Calculated properties

Crystal, Symmetry, Case, Theory, Result
trigonal platinum tin molybdenum sulfide (PtSnMoS₆), No. 149, "2D form, thickness of 2 layers", r2SCAN+rVV10, average nearest-neighbor distance 2.390 Å; thickness excluding van der Waals radii 8.213 Å; average interlayer distance d 5.547 Å
(111) cubic K-Pt compound K₂Pt surface, No. 225, 8.6 Å thin film, hybrid DFT (HSE06), average nearest-neighbor distance 3.301 Å; slab thickness between the outermost nuclei 6.561 Å; shortest interatomic contact 3.297 Å
(001) cubic TlAt surface, No. 225, 3.5 Å thin film, hybrid DFT (HSE06), average nearest-neighbor distance 3.604 Å; slab thickness between the outermost nuclei 0.000 Å; shortest interatomic contact 3.604 Å
monoclinic potassium lithium magnesium oxide (KLiMgO₂), No. 12, "(110) surface, 9.5 Å thin film", hybrid DFT (HSE06), average nearest-neighbor distance 1.999 Å; slab thickness between the outermost nuclei 9.047 Å; shortest interatomic contact 1.726 Å
tetragonal calcium lanthanum cobalt arsenide (CaLaCo₄As₄), No. 123, "(101) surface, 11.1 Å thin film", DFT-PBEsol, average nearest-neighbor distance 2.394 Å; slab thickness between the outermost nuclei 10.21 Å; shortest interatomic contact 2.189 Å
(110) tetragonal Zr-Fe compound Zr₃Fe surface, No. 123, 6.8 Å thin film, DFT-PBEsol, average nearest-neighbor distance 2.720 Å; slab thickness between the outermost nuclei 4.441 Å; shortest interatomic contact 2.561 Å
Y2Ni2Sn, Immm, "(010) surface, 8.3 Å film", DFT (r2SCAN), average nearest-neighbor distance 2.592 Å; slab thickness between the outermost nuclei 7.290 Å; shortest interatomic contact 2.203 Å
rhombohedral lanthanum nickel copper oxide (La₂NiCuO₆), No. 148, "(112̄0) surface, 5.4 Å thin film", DFT (r2SCAN), average nearest-neighbor distance 1.959 Å; slab thickness between the outermost nuclei 4.828 Å; shortest interatomic contact 1.829 Å
La5Ag4Cu, P4/mmm, "(101) surface, 14.5 Å film", DFT (r2SCAN), average nearest-neighbor distance 3.058 Å; slab thickness between the outermost nuclei 13.88 Å; shortest interatomic contact 2.710 Å
trigonal cesium manganese bismuth chloride (CsMnBiCl₆), No. 149, "(112̄0) surface, 13.7 Å thin film", hybrid DFT (HSE06), average nearest-neighbor distance 2.614 Å; slab thickness between the outermost nuclei 13.28 Å; shortest interatomic contact 2.292 Å
(110) tetragonal InGaAsSb surface, No. 99, 13.4 Å thin film, DFT (r2SCAN), average nearest-neighbor distance 2.624 Å; slab thickness between the outermost nuclei 11.67 Å; shortest interatomic contact 2.570 Å
rhombohedral rubidium beryllium phosphide (Rb₄BeP₂), No. 166, "(112̄0) surface, 5.7 Å thin film", hybrid DFT (HSE06), average nearest-neighbor distance 2.672 Å; slab thickness between the outermost nuclei 3.791 Å; shortest interatomic contact 1.984 Å
In2GaP2As, I-4m2, "(100) surface, 4.1 Å film", hybrid DFT (HSE06), average nearest-neighbor distance 2.416 Å; slab thickness between the outermost nuclei 4.773 Å; shortest interatomic contact 2.286 Å
cubic francium potassium aluminum chloride (Fr₂KAlCl₆), No. 225, "(110) surface, 15.0 Å thin film", DFT (r2SCAN), average nearest-neighbor distance 2.660 Å; slab thickness between the outermost nuclei 14.37 Å; shortest interatomic contact 2.248 Å
(001) monoclinic Pb₂STe surface, No. 12, 21.5 Å thin film, hybrid DFT (HSE06), average nearest-neighbor distance 2.970 Å; slab thickness between the outermost nuclei 20.61 Å; shortest interatomic contact 2.767 Å
rhombohedral InSb₂Se, No. 160, "2D form, thickness of 3 layers", r2SCAN+D3(BJ), average nearest-neighbor distance 2.787 Å; thickness excluding van der Waals radii 21.07 Å; average interlayer distance d 7.921 Å
hexagonal radium oxide (RaO), No. 194, "(112̄0) surface, 11.6 Å thin film", hybrid DFT (HSE06), average nearest-neighbor distance 2.639 Å; slab thickness between the outermost nuclei 10.16 Å; shortest interatomic contact 2.614 Å
(101̄0) hexagonal Mg-Ga compound Mg₂Ga surface, No. 194, 10.8 Å thin film, DFT (r2SCAN), average nearest-neighbor distance 2.851 Å; slab thickness between the outermost nuclei 8.978 Å; shortest interatomic contact 2.795 Å
orthorhombic zinc cadmium telluride (Zn₂CdTe₃), No. 36, "(100) surface, 19.7 Å thin film", hybrid DFT (HSE06), average nearest-neighbor distance 2.664 Å; slab thickness between the outermost nuclei 18.27 Å; shortest interatomic contact 2.577 Å
(112̄0) hexagonal Co-Ag-Al compound Co₂AgAl surface, No. 187, 5.3 Å thin film, DFT (r2SCAN), average nearest-neighbor distance 2.447 Å; slab thickness between the outermost nuclei 4.323 Å; shortest interatomic contact 2.356 Å
(101̄1) mu-Nb₆Ni₇ surface, -, 8.2 Å thin film, DFT (r2SCAN), average nearest-neighbor distance 2.501 Å; slab thickness between the outermost nuclei 7.548 Å; shortest interatomic contact 2.375 Å
Ti2PS2, R-3m, "sheet, 1 layer", r2SCAN+D3(BJ), average nearest-neighbor distance 2.431 Å; thickness excluding van der Waals radii 5.727 Å; a 3.438 Å
(110) cubic Nb-Cr-Mn compound Nb₂CrMn surface, No. 225, 8.6 Å thin film, DFT (r2SCAN), average nearest-neighbor distance 2.643 Å; slab thickness between the outermost nuclei 6.748 Å; shortest interatomic contact 2.631 Å
(100) tetragonal Ba-Pt-Al compound BaPt₂Al₂ surface, No. 129, 11.1 Å thin film, DFT (r2SCAN), average nearest-neighbor distance 2.657 Å; slab thickness between the outermost nuclei 9.432 Å; shortest interatomic contact 2.450 Å
(112̄0) trigonal Cd₃ZnS₃Te surface, No. 156, 10.3 Å thin film, hybrid DFT (HSE06), average nearest-neighbor distance 2.472 Å; slab thickness between the outermost nuclei 9.737 Å; shortest interatomic contact 2.252 Å
In2GaP2Sb, I-4m2, "(100) surface, 8.4 Å film", DFT (r2SCAN), average nearest-neighbor distance 2.502 Å; slab thickness between the outermost nuclei 7.049 Å; shortest interatomic contact 2.339 Å
(110) tetragonal Nb-Ru-Al compound NbRu₂Al surface, No. 123, 8.7 Å thin film, DFT (r2SCAN), average nearest-neighbor distance 2.592 Å; slab thickness between the outermost nuclei 6.736 Å; shortest interatomic contact 2.531 Å
hexagonal lithium barium silver phosphide (LiBa₂AgP₂), No. 187, "(112̄0) surface, 4.4 Å thin film", hybrid DFT (HSE06), average nearest-neighbor distance 2.636 Å; slab thickness between the outermost nuclei 2.598 Å; shortest interatomic contact 2.350 Å
(101̄0) trigonal Au-Cu-In-Sn compound Au₃CuIn₂Sn₆ surface, No. 164, 11.4 Å thin film, DFT (r2SCAN), average nearest-neighbor distance 2.766 Å; slab thickness between the outermost nuclei 10.15 Å; shortest interatomic contact 2.653 Å
tetragonal rubidium scandium oxide (RbScO₂), No. 122, "(110) surface, 6.3 Å thin film", hybrid DFT (HSE06), average nearest-neighbor distance 2.156 Å; slab thickness between the outermost nuclei 4.880 Å; shortest interatomic contact 1.831 Å
CdZnS2, I-42d, "(110) surface, 6.0 Å film", hybrid DFT (HSE06), average nearest-neighbor distance 2.335 Å; slab thickness between the outermost nuclei 4.441 Å; shortest interatomic contact 2.257 Å
InGaBi2, C2/m, "(110) surface, 8.5 Å film", DFT-PBEsol, average nearest-neighbor distance 2.865 Å; slab thickness between the outermost nuclei 6.597 Å; shortest interatomic contact 2.805 Å